Computed values

MnFeSi (P3m1), neutral Si-on-Fe antisite (next to 2 Mn and 6 Si), 36-atom cell / r2SCAN (remark: not the ground state; doubtful) / mean outward shift of the defect site's first shell of neighbours: 0.083 Å / largest shift of a host atom: 0.129 Å
strontium tellurate (SrTeO4) (I41/a), neutral Sr-site vacancy, 24-atom host supercell / HSEsol (remark: doubtful) / calculated widest gap near the Fermi level: 1.740 eV
TaLaBa2O6 (R-3), Ce incorporated on the Ba sublattice, dopant: Ce, 25% / HISS (remark: doubtful) / calculated widest gap near the Fermi level: 3.297 eV
TiCrIr6 (P4/mmm), neutral Cr vacancy, 32-atom cell / r2SCAN / mean outward shift of the defect site's first shell of neighbours: -0.004 Å / largest shift of a host atom: 0.035 Å